Simulation summary

rev-vdW-DF2 run on SiH2I adsorbed on Si-terminated IrSi(011) (axes b < a < c) precovered with 8.9 Cl per nm², 1.57 nm² cell finished: minimum bond length from adsorbed-species silicon to surface iridium = 2.32 Å, minimum bond length from adsorbed-species hydrogen to surface iridium = 1.69 Å, minimum bond length from adsorbed-species iodine to surface iridium = 2.71 Å, length of the longest Si-H bond within the adsorbed species = 1.84 Å, Si–I bond distance in the adsorbate = 2.75 Å
rev-vdW-DF2 run on SiH2* on Ir(100) finished: minimum bond length from adsorbed-species silicon to surface iridium = 2.39 Å, Si–H bond distance in the adsorbate = 1.50 Å